With HSE06, we obtain for cubic perovskite PbTiO3 (initial space group: Pm-3m) a theoretical bandgap energy of 2.74 eV.